First-principles data

hexagonal titanium vanadium ruthenium nitride (Ti2VRuN4) (P-6m2)
functional: PET-OMat-S (machine-learned potential)
lowest q = 0 optical phonon frequency ν_opt (minus sign if imaginary): -136.9 cm⁻¹

triclinic C18H8B2N4O4 (P-1)
functional: rVV10
lowest q = 0 optical phonon frequency ν_opt (minus sign if imaginary): 41.41 cm⁻¹

cubic Pd-Zn compound PdZn7 (Fm-3m)
functional: SevenNet-0 (machine-learned potential)
lowest q = 0 optical phonon frequency ν_opt (minus sign if imaginary): 53.35 cm⁻¹

Sc5SeO4 (R-3m)
functional: GGA-PBEsol
lowest q = 0 optical phonon frequency ν_opt (minus sign if imaginary): 107.8 cm⁻¹

rock-salt YN (Fm-3m), -0.8% biaxial strain in the (110) plane
functional: HSE
lowest q = 0 optical phonon frequency ν_opt (minus sign if imaginary): 212.2 cm⁻¹

tetragonal vanadium tantalum silicide (VTaSi) (I4/mmm)
functional: PET-OMAD-S (machine-learned potential)
lowest q = 0 optical phonon frequency ν_opt (minus sign if imaginary): 125.4 cm⁻¹

monoclinic C2H3AuClN (P21/m), under 1 GPa
functional: rVV10
lowest q = 0 optical phonon frequency ν_opt (minus sign if imaginary): 26.68 cm⁻¹

beta-BaCu2S2, ε_[110] = -1.5%, uniaxial
functional: r²SCAN
remark: doubtful: the differences between the cells may be largely numerical noise or rounding
lowest q = 0 optical phonon frequency ν_opt (minus sign if imaginary): 72.60 cm⁻¹

monoclinic Ir-Cu compound IrCu11 (C2/m)
functional: PET-OMat-S (machine-learned potential)
lowest q = 0 optical phonon frequency ν_opt (minus sign if imaginary): 95.71 cm⁻¹

cubic Mg2GeSe4 (Fd-3m)
functional: SevenNet-0 (machine-learned potential)
lowest q = 0 optical phonon frequency ν_opt (minus sign if imaginary): 63.69 cm⁻¹

cubic Ta-W compound Ta5W3 (Im-3m)
functional: r²SCAN
lowest q = 0 optical phonon frequency ν_opt (minus sign if imaginary): 124.9 cm⁻¹

tetragonal Mg-Pd-In compound MgPd5In2 (I4/mmm)
functional: GGA-PBEsol
lowest q = 0 optical phonon frequency ν_opt (minus sign if imaginary): 46.62 cm⁻¹